First-principles data

According to r2SCAN+rVV10, the yttrium telluride Y4Te7 (space group C2/m) has a shear modulus of 22 GPa and a Young's modulus of 57 GPa.
At the r2SCAN level, Ag2SiTe2Se (space group Cmc2_1) shows a shear modulus of 14 GPa and a Young's modulus of 38 GPa.
At the r2SCAN level, Mg5Ag2 (space group Ibam) shows a shear modulus of 15 GPa and a Young's modulus of 42 GPa.
At the r2SCAN+rVV10 level, the potassium cadmium arsenide KCdAs (space group P4/nmm) shows a shear modulus of 18 GPa and a Young's modulus of 46 GPa.
At the r2SCAN level, the copper palladium fluoride CuPdF4 (space group C2/m) shows a shear modulus of 23 GPa and a Young's modulus of 64 GPa.
According to r2SCAN, In5As3S3 (space group Cm) has a shear modulus of 20 GPa and a Young's modulus of 51 GPa.
According to r2SCAN, Sc4Se3S2 (space group C2/m) has a shear modulus of 45 GPa and a Young's modulus of 110 GPa.
At the r2SCAN level, the Ta-Zn compound TaZn2 (space group P6_3/mmc) shows a shear modulus of 105 GPa and a Young's modulus of 261 GPa.
According to r2SCAN, the calcium indium phosphide CaIn2P2 (space group P6_3/mmc) has a shear modulus of 40 GPa and a Young's modulus of 98 GPa.
According to r2SCAN+rVV10, gamma-Nb4N3 (space group I4/mmm) has a shear modulus of 160 GPa and a Young's modulus of 409 GPa.
At the r2SCAN level, the scandium bismuth telluride Sc2BiTe (space group Pbcm) shows a shear modulus of 39 GPa and a Young's modulus of 98 GPa.
At the r2SCAN+rVV10 level, hexagonal YGaO3 (space group P6_3cm) shows a shear modulus of 80 GPa and a Young's modulus of 210 GPa.
At the r2SCAN level, the barium iron oxide BaFe2O4 (space group Cmc2_1) shows a shear modulus of 32 GPa and a Young's modulus of 84 GPa.
According to r2SCAN, the potassium lanthanum niobium oxide KLa2NbO6 (space group C2/m) has a shear modulus of 47 GPa and a Young's modulus of 122 GPa.
At the r2SCAN+rVV10 level, monoclinic HfMo2O8 (space group C2/c) shows a shear modulus of 51 GPa and a Young's modulus of 132 GPa.
At the r2SCAN level, the zirconium tin telluride ZrSnTe (space group P4/nmm) shows a shear modulus of 57 GPa and a Young's modulus of 141 GPa.
At the r2SCAN level, the barium aluminum titanium oxide Ba3Al10TiO20 (space group C2/m) shows a shear modulus of 71 GPa and a Young's modulus of 181 GPa.
According to r2SCAN+rVV10, baddeleyite-type NbON has a shear modulus of 126 GPa and a Young's modulus of 328 GPa.
According to r2SCAN, Hf2MoGe2 (space group P4/mbm) has a shear modulus of 95 GPa and a Young's modulus of 241 GPa.
According to r2SCAN, the strontium samarium oxide SrSm2O4 (space group Fd-3m) has a shear modulus of 39 GPa and a Young's modulus of 104 GPa.
At the r2SCAN+rVV10 level, alpha-KNO3 shows a shear modulus of 10 GPa and a Young's modulus of 27 GPa. Measurements on it find a shear modulus of 7.17 GPa and a Young's modulus of 18.9 GPa.
According to r2SCAN+U, CrVO4-type GaPO4 (space group Cmcm) has a shear modulus of 82.9 GPa and a Young's modulus of 203 GPa.
According to r2SCAN, the lanthanum indium oxide La4In4O11 (space group P1) has a shear modulus of 53 GPa and a Young's modulus of 140 GPa.
At the r2SCAN level, IrSb6O12 (space group R-3) shows a shear modulus of 14 GPa and a Young's modulus of 35 GPa.